DFT results

r2SCAN run on Ce3 Hf2 P6 Zr1 (space group C2/m, #12) finished: number of electrons in occupied 5d states per Ce atom = 2.2, number of electrons in occupied 4f states per Ce atom = 1.1, centre of gravity of the occupied Ce 4f states with respect to the Fermi energy = -0.46 eV, number of electrons in occupied 5d states per Hf atom = 2.9, number of electrons in occupied 4d states per Zr atom = 2.9, number of electrons in occupied 3p states per P atom = 3.7
r2SCAN+U+rVV10 run on Cl6 Cr2 Tl1 (space group P21/m, #11) finished: ΔH_f = -1.3 eV per atom
r2SCAN+rVV10 run on Ac1 Cl6 Na1 Pb1 (space group P42nm, #102) finished: ⟨V_Bader⟩(Na) = 9.3 Å^3, ⟨V_Bader⟩(Pb) = 24.4 Å^3, ⟨V_Bader⟩(Ac) = 25.0 Å^3, ⟨V_Bader⟩(Cl) = 37.2 Å^3
r2SCAN run on Au4 In3 Sn3 (space group Cm, #8) finished: Au–In nearest-neighbor distance = 2.78 Å, Au–Sn nearest-neighbor distance = 2.79 Å